Simulation summary

D022 VPd3 (space group I4/mmm), +3% shear strain between [100] and [001] by GAM (remark: doubtful) => E_strain 4.723 meV atom⁻¹, shear stress 3.204 GPa